Computed values

amorphous HfO2 with 6.7 OH per nm², reaction O-H* + LaCp3 → O-La(C5H5)2* + CpH (LaCp3 = tris(cyclopentadienyl)lanthanum), 1.19 nm² cell, gas at 10 Pa by transition-state theory on HSE06-D3(BJ)//r2SCAN+rVV10 (remark: r2SCAN+rVV10 missed its lab check on sticking probabilities; one patch of a glass that a learned potential made) => Arrhenius E_a of the reaction from the adsorbed state at 250 °C 0.38 eV, common logarithm of the forward reaction rate coefficient (per second, from the adsorbed state) at 250 °C 8.9, log10 of the backward rate constant (s⁻¹) at 250 °C 6.0, log10 of the reactive sticking coefficient at 250 °C 0.0